Computed values

Compound, Case, Method, Remark, Result
Si (Fd-3m) doped with 1.56 at.% substitutional Ge (7.7×10²⁰ cm⁻³), "periodically repeated neutral impurity with -43m point symmetry, at the pure host's r2SCAN lattice constants", r²SCAN, not checked against measurements, mean nearest-neighbor distance of Ge 2.392 Å; displacement of Ge from the lattice site 0.00 Å; mean nearest-neighbor distance of the replaced atom in the undoped host 2.357 Å
GaAs (F-43m) with Ge on 3.7% of the As sites (8.1×10²⁰ cm⁻³), "periodic array of neutral dopants, at the undoped r2SCAN lattice, site symmetry -43m", r²SCAN, not checked against measurements, mean nearest-neighbor distance of Ge 2.413 Å; displacement of Ge from the lattice site 0.00 Å; mean nearest-neighbor distance of the replaced atom in the undoped host 2.454 Å
InGaZnO4 (R3m) with Ge on 11.1% of the In sites (1.4×10²¹ cm⁻³), "crystal with Ga and Zn in separate layers, periodic array of neutral dopants, at the undoped r2SCAN lattice, site symmetry m", r²SCAN, not checked against measurements; the cell's shape limits the site symmetry, mean nearest-neighbor distance of Ge 1.968 Å; shortest nearest-neighbor distance of Ge 1.959 Å; longest nearest-neighbor distance of Ge 1.984 Å; displacement of Ge from the lattice site 0.01 Å; mean nearest-neighbor distance of the replaced atom in the undoped host 2.188 Å
Si (Fd-3m) doped with 0.463 at.% substitutional Ge (2.3×10²⁰ cm⁻³), "periodically repeated neutral impurity with -43m point symmetry, at the pure host's r2SCAN lattice constants", r²SCAN, not checked against measurements; the relaxation didn't fully converge, mean nearest-neighbor distance of Ge 2.393 Å; displacement of Ge from the lattice site 0.00 Å; mean nearest-neighbor distance of the replaced atom in the undoped host 2.357 Å
F-43m GaAs host with germanium incorporated at 1.56% of the gallium lattice positions (3.4×10²⁰ cm⁻³), "periodically repeated neutral impurity with -43m point symmetry, at the pure host's r2SCAN lattice constants", r²SCAN, not checked against measurements, mean nearest-neighbor distance of Ge 2.485 Å; displacement of Ge from the lattice site 0.00 Å; mean nearest-neighbor distance of the replaced atom in the undoped host 2.454 Å
"hexagonal SiC (4H, P6₃mc) with 1.0×10²¹ Ge atoms/cm³ occupying 2.08% of the C positions", "periodic array of neutral dopants, site beside 4 Si (quasi-cubic), at the undoped r2SCAN lattice, site symmetry 3m", r²SCAN, "not checked against measurements; another form is close in energy, and other methods may prefer it", mean nearest-neighbor distance of Ge 2.163 Å; shortest nearest-neighbor distance of Ge 2.162 Å; longest nearest-neighbor distance of Ge 2.163 Å; displacement of Ge from the lattice site 0.02 Å; mean nearest-neighbor distance of the replaced atom in the undoped host 1.887 Å; mean linear lattice strain if the cell were freed 0.562 %
c-Si (Fd-3m) containing 1.5×10²¹ Ge atoms per cm³ on lattice sites (3.12 at.%), "periodically repeated neutral impurity with -43m point symmetry, at the pure host's r2SCAN lattice constants", r²SCAN, not checked against measurements, mean nearest-neighbor distance of Ge 2.393 Å; displacement of Ge from the lattice site 0.00 Å; mean nearest-neighbor distance of the replaced atom in the undoped host 2.357 Å